| Compound | System | Theory | Remark | Relative energy ΔE referenced to 0.5 perovskite CaTiO3 and 0.5 perovskite NdAlO3 [meV per formula unit] |
|---|---|---|---|---|
| perovskite-phase CaTiO3 with Nd occupying 4 of the Ca sites and Al occupying 4 of the Ti sites in 8 formula units | single SQS, relaxed to zero stress | r2SCAN+rVV10 | not checked against measurements; the perovskite cell's tilts and polarity may come from its cation order | 75.5 |